Cd2Ag3 (Immm) was studied in r2SCAN, where its lowest zone-center optical phonon frequency (negative if imaginary) equals 54.39 cm⁻¹.
Cd4As3P5 (P2) was studied in r2SCAN, where its crystallographic density Dx equals 4.882 g/cm³, its avg. NN distance rNN equals 2.392 Å, its lattice constant a equals 4.566 Å, its cell length b equals 7.650 Å, its c-axis length equals 8.075 Å and its β angle of the conventional unit cell equals 90.21 degrees.
KLiCdS2 (P3m1) was studied in r2SCAN, where its computed bandgap energy equals 2.13 eV.
PbTi2SnO6 (Amm2) was studied in r2SCAN, where its V/N equals 13.4 Å^3/atom.
MgLa2GeO6 (R-3) (under an applied pressure of 5 GPa) was studied in PBE0, where its computed bandgap energy equals 6.83 eV.
CuInSb (P2_1/m) was studied in PBEsol, where its bulk modulus B equals 58 GPa.
Within SOGGA, Pt3Cu (I4/mmm) is found to have a V/N of 14.0 Å^3/atom.
Within PBEsol, Sr2LuSbO6 (C2/m) (remark: without LO-TO splitting) is found to have a maximum zone-center phonon frequency (no LO-TO splitting) of 739 cm⁻¹.
Experiment gives TlAgS (phase not stated) a formation enthalpy of -72.9 kJ/mol (298 K, EMF). Within MS0, TlAgS (P-6m2) is found to have a formation energy per atom of -0.16 eV per atom.
Pt7Ni2 (P-31m) (under an applied pressure of 2.5 GPa) was studied in r2SCAN+rVV10, where its DOS within ~0.2 eV of EF equals 0.874 states/eV per atom, its spin polarization around the Fermi energy equals -28.59 % and its maximum local spin moment equals 1.206 μB.
Within HISS, B5N2P2As (Imm2) is found to have a computed bandgap energy of 2.12 eV.
Within AM05, La3FeSb (P4mm) is found to have a formation energy per atom of -0.46 eV per atom.
LaYMn2Co2Sb4 (C222) was studied in PBEsol, where its net magnetic moment μ equals 0.71 μB per atom.
TiPdCuIn (F-43m) was studied in BEEF-vdW, where its formation energy per atom equals -0.32 eV per atom.
Within PET-MAD-S 1.6 (machine-learned potential), CaYPt2 (Amm2) is found to have a bulk modulus B of 79 GPa.
In the lab, unstrained AlAs (zincblende, F-43m) shows a smallest direct gap of 3.14 eV (300 K, transmission). Within AM05, wurtzite AlAs (P63mc) (+1.2% uniaxial strain along [0001]) is found to have a computed minimum direct band gap of 1.743 eV.
Within Stillinger-Weber (force field), Cd4HgSSe4 (R3m) is found to have a lowest zone-center optical phonon frequency (negative if imaginary) of 36.72 cm⁻¹.
Measurements on unstrained MgGeP2 (sphalerite, F-43m) find a band gap of 2.0 eV. MgGeP2 (P-4m2) (-0.5% uniaxial strain along [100]) was studied in SCAN, where its computed bandgap energy equals 0.49 eV.
Zn3HgSe4 (P-43m) was studied in LDA, where its ZnSe–HgSe mixing energy (F-43m endmembers as reference) equals 15.44 meV/atom.
NbB3 (R-3m) (at the lattice parameters of MoB3) was studied in r2SCAN+SOC, where its computed bandgap energy equals 0.00 eV.
Within N12, In3Ga2P4Sb (R3m) (+0.8% biaxial strain in the (0001) plane) is found to have an energy relative to the unstrained structure of 1.245 meV/atom and an average in-plane stress (tensile positive) of 1.083 GPa.
Within LDA, Hg5S4Te (P3m1) is found to have a computed bandgap energy of 0.00 eV.
Ru3AlNi2 (P3m1) was studied in PET-OMat-S (machine-learned potential), where its GH equals 112.6 GPa, its Young's modulus (Voigt–Reuss–Hill average) equals 289.5 GPa, its second-order elastic constant C11 equals 375.3 GPa, its second-order elastic constant C12 equals 140.7 GPa, its second-order elastic constant C13 equals 145.1 GPa and its second-order elastic constant C33 equals 418.7 GPa.
Within PBEsol, NbAuAl2 (P4/mmm) is found to have a formation energy per atom of -0.45 eV per atom.
Within PBEsol, B2 NiMn (Pm-3m) (uniaxial strain ∥ [110]: +1.6%) (remark: without LO-TO splitting) is found to have a maximum zone-center phonon frequency (no LO-TO splitting) of 262 cm⁻¹.
Within PET-OMat-S (machine-learned potential), Pb2CdSnS4 (R3m) is found to have a V/N of 24.9 Å^3/atom.
Within r2SCAN, Li2ZnBr4 (P-42m) is found to have a lattice constant a of 5.875 Å, a c-axis length of 5.529 Å, a crystallographic density Dx of 3.471 g/cm³, an avg. NN distance rNN of 2.456 Å and an average distance d_avg from Br to the 3 nearest atoms of 2.497 Å.
CaLaAsTe (R3m) was studied in PBEsol, where its bulk modulus B equals 52 GPa.
Ti3Ir2Pt (P4/mmm) (under biaxial strain of +2.4% in the (001) plane) was studied in r2SCAN, where its lowest zone-center optical phonon frequency (negative if imaginary) equals 57.52 cm⁻¹.
Nb2TiC3 (Immm) was studied in PBEsol+DMFT, where its computed bandgap energy equals 0.00 eV.
TiW2C2 (Immm) was studied in SevenNet-0 (machine-learned potential), where its lowest zone-center optical phonon frequency (negative if imaginary) equals 83.22 cm⁻¹.
Cd2Zn3S2Te3 (R3m) (under an applied pressure of 1.5 GPa) was studied in HSE06, where its V/N equals 26.8 Å^3/atom.